First-principles data

formula & space group & theory & remark & formation energy [eV/atom] \\
\hline
Ag$_{2}$BrCl$_{3}$Na$_{2}$ & Pmm2, no. 25 & PBE+D3 & doubtful: it includes the strain energy of another functional's geometry & -1.19 \\
BC$_{7}$Rb & Amm2, no. 38 & PET-OMAD-S (machine-learned potential) & - & -0.10 \\
IrLa$_{2}$Pd$_{3}$Si$_{4}$ & P4mm, no. 99 & r2SCAN & doubtful: it includes the strain energy of another functional's geometry & -1.00 \\
cubic SrSnO3 & Pm-3m & PBE & - & -2.12 \\
Ba$_{3}$NiO$_{6}$Ru & C2/c, no. 15 & PBE+U & - & -2.30 \\
AgCu2Ga & F-43m & r2SCAN & doubtful: it includes the strain energy of another functional's geometry & 0.04 \\
In3Pb2Se2 & R-3m & PBE & - & -0.02 \\
CaMg$_{2}$Pb & P4/mmm, no. 123 & LDA & doubtful: it includes the strain energy of another functional's geometry & -0.15 \\